Calculated properties

Bi3InS6 [R3m], holes by r2SCAN+SOC (remark: The undoped crystal's own electrons and holes change the coefficient by 10 μV/K or more up to 10¹⁸ per cm³ at 600 K and up to 10¹⁹ at 900 K, and the second set's often at heavier doping and lower temperature too. Those values, of which some even have their sign reversed, hang on the gap, and on giving electrons and holes the same relaxation time. r2SCAN usually makes a gap too narrow. HSE06 gives these bands a gap of 0.81 eV) -> highest power factor over relaxation time (300 K) 8.2 ×10¹⁰ W/(m K² s), highest power factor over relaxation time (600 K) 18 ×10¹⁰ W/(m K² s), highest power factor over relaxation time (900 K) 30 ×10¹⁰ W/(m K² s)
6H-CdI2 [P3m1], CB electrons by r2SCAN+SOC -> highest power factor over relaxation time (300 K) 9.4 ×10¹⁰ W/(m K² s), highest power factor over relaxation time (600 K) 26 ×10¹⁰ W/(m K² s), highest power factor over relaxation time (900 K) 46 ×10¹⁰ W/(m K² s)
BaGaAlSe4 [P4/nbm], holes by r2SCAN+SOC -> highest power factor over relaxation time (with a coefficient of at least 100 microvolt per K, 300 K) 9.6 ×10¹⁰ W/(m K² s)
B2O3-II, holes by HSE06+SOC -> highest power factor over relaxation time (300 K) 26 ×10¹⁰ W/(m K² s), highest power factor over relaxation time (600 K) 48 ×10¹⁰ W/(m K² s), highest power factor over relaxation time (900 K) 56 ×10¹⁰ W/(m K² s)
Bi2Ge3Te6 [R-3m], electrons by HSE06+SOC -> highest power factor over relaxation time (600 K) 39 ×10¹⁰ W/(m K² s)
Ba5Ta2O9(O2) [C2/c], holes by HSE06+SOC -> highest power factor over relaxation time (300 K) 5.3 ×10¹⁰ W/(m K² s), highest power factor over relaxation time (600 K) 6.3 ×10¹⁰ W/(m K² s), highest power factor over relaxation time (900 K) 5.5 ×10¹⁰ W/(m K² s)
WMo3Se4S4 [P3m1], CB electrons by r2SCAN+SOC (remark: The undoped crystal's own electrons and holes change the coefficient by 10 μV/K or more up to 10¹⁸ per cm³ at 600 K and up to 10¹⁹ at 900 K, and the second set's often at heavier doping and lower temperature too. Those values hang on the gap, and on giving electrons and holes the same relaxation time. r2SCAN usually makes a gap too narrow. HSE06 gives these bands a gap of 0.90 eV) -> highest power factor over relaxation time (with a coefficient of at least 100 microvolt per K, 300 K) 4.3 ×10¹⁰ W/(m K² s), highest power factor over relaxation time (with a coefficient of at least 100 microvolt per K, 600 K) 8.2 ×10¹⁰ W/(m K² s), highest power factor over relaxation time (with a coefficient of at least 100 microvolt per K, 900 K) 20 ×10¹⁰ W/(m K² s)
BaSiO3 [C2/c], holes by r2SCAN+SOC (remark: The holes are so heavy that they may hop rather than move in bands, which the calculation assumes) -> highest power factor over relaxation time (300 K) 3.7 ×10¹⁰ W/(m K² s)